Crystal; Space group; System; Theory; Remark; Result
amorphous Ga-Zn oxide (Ga:Zn = 1:2); -; "Zn atom (bonded to 3 O and 1 H; to 5 O without the defect; 1.72 Å from the defect) at an O vacancy holding one H (charge +1; as H on metal; the missing O was bonded to 1 Ga and 3 Zn; nearest metals Zn at 1.7 Å, Zn at 2.3 Å, Zn at 2.5 Å, Zn at 2.6 Å and Ga at 3.3 Å)"; r2SCAN; "not checked against measurements; a learned potential made the glass; includes a lasting rearrangement of the glass; without the cell's charged background, about 0.2 eV higher per unit of positive charge; with the core hole its sign may differ"; "initial-state Zn 1s core-level shift (CLS) from the mean Zn binding energy in the defect-free film 0.65 eV; initial-state Zn 1s core-level binding energy shift relative to the same atom in the defect-free structure 0.62 eV"
one Cd atom on a perfect, vacancy-free 1T-TiS₂ ML sheet (freestanding); -; -; HSE06+rVV10 on r²SCAN+rVV10 geometries; not checked against measurements; barrier to cross the sheet from its landing position 2.82 eV
anatase TiO2; I41/amd; Fe on Ti's site, net spin 3 μB at charge +1 and 4 μB at charge 0; HISS; "the same atoms are lower as another defect; such barriers missed their lab check, and real ones can be far lower"; nonradiative electron capture barrier in the Marcus approximation, charge state +1 before capture 1.26 eV
wurtzite gallium mononitride; -; defect pair of germanium incorporated on the gallium sublattice and cadmium incorporated on the gallium sublattice, charge +1, spin 1/2, about C1 symmetry, nucleus: Cd with 4 N at 2.13 to 2.27 Å, part of the defect, 2.27 Å from the atom with the most spin; r²SCAN on HSE06 geometries; the isotropic part lacks core polarization; "Fermi contact coupling constant of ¹¹¹Cd 277 MHz; b(¹¹¹Cd) [A∥ = a + 2b] -33.7 MHz"
α-cristobalite SiO2(101) with 4.9 single silanols per nm²; -; "band of the Al-O stretch of O bonded to Al and Hf (mixed with the Hf-O stretch of OH bonded to Hf; one mode per cell) at the reacting site after the step Hf-O-H* + AlMe3 → Hf-O-AlMe2* + CH4 (earlier: HfCl4 binds at O-H and loses Cl as HCl, then H2O replaces the grafted group's Cl with OH, releasing HCl (three times)), 1.6 nm² cell"; r²SCAN+rVV10; "the product may have lower forms; less sure, as it couples to atoms that were held"; assigned motion's contribution to the vibrational band 30 %
the gas-phase protolysis AlH(CH3)Cl + HCl → AlHCl2 + CH4; -; -; ωB97M-V//ωB97X-D3(BJ); this method missed its lab check on activation energies; 298 K activation enthalpy for the singlet channel measured from the separated-reactant asymptote 9.1 kJ/mol
Ag_n (n = 5) on O-precovered W(110) (½ ML O in threefold hollows, 2×1 periodicity); -; unreacted with the surface; r²SCAN+rVV10; "this method missed its lab check; a larger cell may hold a lower, longer shape; the flat form isn't level"; ΔE(upright or heaped − flat-lying) -0.04 eV
Ni₃Si (trinickel silicide); Pm3̄m; tin diffusion by exchange with a vacancy, starting from Sn on Ni's site and a vacancy of Ni, whose lowest pair has Sn moved to Si's site, rich limits set by the pure elements or spontaneous vacancies, ignoring other compounds; optB86b-vdW on r²SCAN geometries; "the same calculation in r2SCAN missed its lab check; an upper bound; diffusion in real samples may be far faster"; "Q with thermal equilibrium vacancies (Ni-rich limit) 2.17 eV; Q with thermal equilibrium vacancies (Si-rich limit) 1.57 eV"
monoclinic zirconium(IV) oxide; P2₁/c; lead incorporated on the zirconium sublattice, net spin 0 μB at charge 0 and 1 μB at charge -1; r2SCAN; "one charge is never the lowest (negative U); the host also self-traps holes; such values missed their lab check"; spectral width of the emission at T = 0 K (h⁺ capture, initial q = -1) 0.55 eV
amorphous In-Ga-Zn oxide (In:Ga:Zn = 3:1:1); -; "Ga atom (with a share of the trapped electrons; neighbours O at 1.84, 1.84 and 1.89 Å; nearest metal In at 2.74 Å; 1.67 Å from the defect) at an O vacancy with one H 3.6 Å away (charge -1; as H on metal; the missing O was bonded to 3 In; the metals nearest to the vacant site are Ga at 1.7 Å, In at 1.7 Å, In at 2.3 Å, In at 3.1 Å and In at 3.1 Å)"; LAK on r²SCAN geometries; "such values missed their lab check; a learned potential made the glass; it may ionize in a larger cell; metals trap two of the electrons, and in HSE06 such forms are almost never as stable as charge +1"; "quadrupole interaction constant C_Q of the ⁷¹Ga nucleus 9.6 MHz; quadrupolar asymmetry 0.52"
thermal ALD of Ni on Ni(111) from Ni(tmeda)Cl2, then NH3, then H2; -; doses: 10 Pa for 2 s then 100 Pa for 10 s then 100 Pa for 10 s, with 5 s purges, tmeda: tetramethylethylenediamine; a mean-field microkinetic model on rev-vdW-DF2 (worse than guessing on published processes); "this model missed its lab check; the model has no sink for the precursor's carbon, so any that stays limits growth; the film may be impure"; minimum ALD-window substrate temperature (50–400 °C scanned) 175 °C
substitutional carbon defect (C_O) near the interface of bixbyite In₂O₃(001) capped with amorphous Al₂O₃; -; 2.5 Å into the bixbyite In2O3 from interface 1; HSE06; "one site in one model; a metastable level; the defect moves or rebonds away from this site; includes a wider rearrangement of the stack; an unsure charge correction; this method missed its lab check"; thermodynamic charge transition level ε(+6/+4) above the valence-band maximum of bixbyite In₂O₃ 2.27 eV
near-interface Si dangling bond (back-bonds to 2 Si, 1 O) with its Si replaced by P, HfSiO₄ on Si(001); -; 0.6 Å into the Si from interface 2, the lower (001) face of Si against HfSiO4; HSE06; "one site in one model; not checked against measurements"; passivation reaction energy (negative if exothermic) exchanging atoms with black P and Si (Fermi level at mid-gap of Si) -0.44 eV
bare Ge(001)-2×1 surface; -; neutral Pb atom on Ge's site, 1.28 nm² cell; r²SCAN+rVV10; this method missed its lab check; "segregation energy from the ninth to the top atomic layer, negative if favourable -1.22 eV; segregation energy from the ninth to the second atomic layer, negative if favourable -0.46 eV; ΔE_seg (L9 → L3, trough site between dimer rows), <0 favourable -0.32 eV; ΔE(9→4) between dimer rows, negative when favorable -0.21 eV; E_seg, 9th → 6th layer (negative if favorable) -0.04 eV"
C (carbon); Fd3̄m; substitutional vanadium impurity, charge -1, spin 1, about Td symmetry, nucleus: V with 12 C at 1.82 to 2.57 Å, part of the defect and with the most spin; r²SCAN on HSE06 geometries; "transition-metal guests' couplings missed their lab check; the orbital term is left out, and may be large"; vanadium-51 axial hyperfine parameter b (with A∥ = a + 2b) 0.00 MHz
B3 aluminium arsenide; -; hydrogen in an interstitial position, net spin 0 μB at charge +1 and 1 μB at charge 0; HSE06; "one charge is never the lowest (negative U); one vibration describes it poorly; from an extrapolated curve; such barriers missed their lab check, and real ones can be far lower"; "electron capture barrier Eb (classical, CCD, initial charge state q = +1) 0.12 eV; nonradiative electron capture barrier in the Marcus approximation, charge state +1 before capture 0.13 eV; Marcus hole-capture barrier, q = 0 0.02 eV"
a-In–Ga–Zn–O with cation ratio In:Ga:Zn = 2:3:1; -; O atom (neighbours Ga at 1.88 Å (which has 5 O), Zn at 1.97 Å (4 O), Zn at 2.01 Å (4 O), Ga at 2.06 Å (5 O)), defect-free, quenched sample 5; r²SCAN ΔSCF; "not checked against measurements; a learned potential made the glass"; ΔBE(O 1s) relative to the O mean in the defect-free film 0.27 eV
H transport along the coincidence interface of Cu(111) with TaN(0001) of WC type, Ta-terminated; -; matched at 4:3 surface cells, rotated by 30°, TaN strained by -0.6% and -0.6%; r2SCAN; "this method missed its lab check; an idealized interface"; "E(substitutional H) − E(most stable H state there) 0.58 eV; ΔE(H_i) relative to the most stable H state there 0.00 eV"
hexagonal La2O3; P-3m1; interstitial O, net spin 1 μB at charge +1 and 0 μB at charge 0; HISS; "one charge is never the lowest (negative U); the carrier changes its orbital on the way; the host also self-traps holes; such barriers missed their lab check, and real ones can be far lower"; Marcus hole-capture barrier, q = 0 0.03 eV
4H-carborundum; P6₃mc; defect pair of oxygen in an interstitial position and magnesium incorporated on the silicon sublattice, 4H polytype, charge -1, spin 1/2, on the quasi-cubic site of Si, about Cs symmetry, nucleus: C with 3 Si at 1.82 to 1.84 Å and 1 Mg at 2.07 Å, 3.17 Å from the atom with the most spin; DD-PBE0 on HSE06 geometries; -; "¹³C Fermi contact term a 26.8 MHz; dipolar part of the ¹³C hyperfine interaction, (A∥ − A_iso)/2 6.22 MHz; N↑ − N↓ in the atom's Voronoi cell 0.061 electrons"
InGaZnO₄ (indium gallium zinc oxide); P2/m; rhodium incorporated on the gallium sublattice, Ga and Zn ordered in rows, charge 0, spin 1, about Cs symmetry, nucleus: In with 6 O at 2.16 to 2.24 Å, 3.67 Å from the atom with the most spin; HSE06; the isotropic part lacks core polarization; "¹¹⁵In isotropic hyperfine constant 2.29 MHz; b(¹¹⁵In) (A∥ = a + 2b) 0.45 MHz"
Mo(C₆H₆)(CO)₃ on H-precovered Mo(110) (11.4 H/nm²); -; 1.75 nm² cell; optB88-vdW//rev-vdW-DF2; the same calculation in rev-vdW-DF2 missed its lab check on clean surfaces; adsorption energy (negative values indicate binding) -4.23 eV
prereactive complex in the gas-phase abstraction reaction of Al(CH₃)₃ with CF₃ forming Al(CH₂)(CH₃)₂ and CHF₃; -; doublet; ωB97X-D3(BJ); -; "entropy relative to the separated reactants at 298 K and 1 bar -144.2 J/(mol K); d(Al–C) of the additional bond between the reactants 2.62 angstrom; Mayer bond order of the additional Al–C bond between the two reactants 0.16; sum of Hirshfeld charges on the atoms of the first reactant -0.16 e; net spin population (α − β) on the first reactant moiety 0.14"
free-standing (110) film of 10 cation layers cut from zinc blende (F-43m) ZnO; -; indexed on a 4.5 × 4.5 × 4.5 Å cell, 2×2 cell, with 3 H2O taken up on each face per 58 Å² cell; r²SCAN+rVV10; not checked against measurements; "average metal–oxygen bond distance for surface O bonded to 3 cations 1.95 angstrom; mean Bader charge qB of μ_3-O at the surface -1.24 e; ⟨dM–OH⟩ for surface μ_2-OH 2.06 angstrom; average q_Bader of surface OH bound to 2 cations -0.68 e; ⟨dM–OH⟩ for surface μ_3-OH 2.07 angstrom; average q_Bader of surface OH bound to 3 cations -0.66 e"
Ga-Zn-O in the amorphous phase (Ga:Zn at. ratio 5:1); -; O atom (neighbours Ga at 1.80 Å (which has 4 O), Ga at 1.87 Å (4 O), Ga at 2.17 Å (5 O)), defect-free, quenched sample 5, 1 eV broadening, energy scale calibrated to ZnO's measured peak; r²SCAN with a full core hole; "such values missed their lab check; a learned potential made the glass"; "O K-edge onset energy (σ = 0.25 Mb) 532.34 eV; centroid energy of the O K-edge absorption spectrum between 528 and 548 eV 538.85 eV; X-ray absorption peak energy Ep (O K edge, 1st of 4 peaks) 534.5 eV; O K-edge photoabsorption peak location (no. 2 of 4) 537.2 eV; O K-edge XANES peak position (peak 3 of 4) 538.8 eV; location of the 4th of 4 maxima in the O K-edge absorption cross-section 545.6 eV"
cyclo[CCH(O)CH₂CH₂CCHCHCH]* → CHCHCCH(O)CH₂CH₂CCH* on Rh(100); -; -; rev-vdW-DF2; this method missed its lab check; activation energy from the adsorbed reactant 0.79 eV
aqueous cleavage of the Si-O bond of Si(C(CH3)3)(CH3)2-OSiH3 (a cluster model of a silylated oxide or low-k film) by acid hydrolysis with H3O⁺; -; 3 further explicit waters, etchant at 1 mol/L, direct path with no adduct; B3LYP-D4/C-PCM; "this method missed its lab check; probably too high, as the hydronium must stay beside the bond"; free energy rise between the two structures that determine the ωB97M-V barrier (25 °C) 124.7 kJ/mol
cubic scandium sesquioxide; Ia3̄; defect pair of fluorine incorporated on the oxygen sublattice and fluorine incorporated on the oxygen sublattice, charge -2, atom: F with 3 Sc at 2.13 to 2.19 Å, 1 F at 2.38 Å and 3 O at 2.40 to 2.74 Å, part of the defect; r2SCAN; leaves out electrons in basins with no nucleus; ground-state Bader charge of F -0.83 e
the aqueous cleavage of the Si-Si bond of SiH2(NH2)-SiH3 (a cluster model of silicon-rich nitride) by HF; -; 3 further explicit waters, etchant at 1 mol/L, an alternative to the lowest path found, associative path; DLPNO-CCSD(T)/CBS//B3LYP-D4 plus ωB97M-V/SMD solvation; "this method missed its lab check; rough, as a constrained structure stands in for a saddle"; overall free-energy barrier ΔG‡ (25 °C, largest climb from the reactants or any earlier minimum) 111.7 kJ/mol
SiO2 on Si(111); -; "O atom (bonded to 2 Si at 1.62 to 1.63 Å with an angle of 168°; 2.2 Å from the defect's centre; 3.1 Å into the amorphous SiO2 from the interface) at an O vacancy (charge 0; 1.0 Å into the amorphous SiO2 from the interface) in a stack"; HSE06 ΔSCF; "atoms' shifts narrowly missed their lab check; one small model of the interface"; O 1s chemical shift relative to the same atom in the absence of the defect -0.24 eV
wurtzite GaN with Be on 16.7% of the cation sites and Hf on 16.7% of the cation sites; -; stress-free, one quasi-random Ga32Be8Hf8N48 cell, single domain; PBEsol; not checked against measurements; "elastic modulus C11 292 GPa; elastic modulus C12 130 GPa; elastic modulus C13 118 GPa; elastic modulus C33 268 GPa; elastic modulus C44 83 GPa"
scission of Si₃H₈* into SiH₃SiH₂* and SiH₃* on Si-terminated WSi₂ (112) in its tetragonal form, precovered with 18.5 W atoms per nm²; -; 1.24 nm² cell; rev-vdW-DF2; "this method missed its lab check on clean surfaces' barriers; the layer is metastable; no saddle, as the path falls straight to the products; a reactant or product has no intact minimum; further bonds break past the saddle"; barrier along the proposed path, relative to the gas-phase reactant -6.79 eV